Computed values

gallium aluminum antimonide (GaAlSb₂) (P-4m2, no. 115) by r2SCAN+rVV10 with HSE06 band edges => p-type doping limit above the VBM -0.65 eV, n-type Fermi-level limit below the conduction band edge -0.25 eV
trigonal SrGe₂(0001) surface, terminated by a half layer of Sr over Ge by r²SCAN => tensile surface stress τ averaged over in-plane directions 0.7 N/m